DFT results

[r2SCAN] Ag2CdSTe (P3m1): elastic stiffness constant C11 = 65.87 GPa, elastic stiffness constant C12 = 62.08 GPa, elastic stiffness constant C13 = 42.72 GPa, elastic stiffness constant C33 = 73.56 GPa, elastic stiffness constant C44 = 3.66 GPa
[rev-vdW-DF2] SnGeS2Se2 (Cm), +2% biaxial strain in the (100) plane (remark: doubtful: the gap is so narrow that the bands may be inverted): average electron effective mass = 0.30 m0
[PET-OMat-S (machine-learned potential)] SrBaSb (I4/mmm): E_f = -0.81 eV atom⁻¹
[LDA] Sn4Se3Te, sheet, same cell size and shape as Ge4Se3Te (remark: doubtful: the cells may differ in a second way, such as a distortion that only some of them made, so their differences needn't come from the stated change): valence band maximum below the vacuum level = 3.92 eV
[MACE-MPA-0 (machine-learned potential)] LiBa2O6Br (Fm-3m) (remark: without LO-TO splitting): top zone-centre optical mode = 571 cm^-1
[GAM] Ba2DySbO6 (Fm-3m): highest spin moment of any atom = 4.690 μB
[r2SCAN] simple hexagonal Si (P6/mmm), started as P6/mmm: 589 nm reflectivity = 60.32 %, n(589 nm) = 3.011, optical constant k at λ = 589 nm = 3.777, n(193 nm) = 0.535, optical constant k at λ = 193 nm = 2.893 [expt.: Si (Fd-3m): refractive index 3.49 (median index)]
[PBEsol] U2Ni3Al (P6_3/mmc): magnetic moment = 0.34 μ_B/atom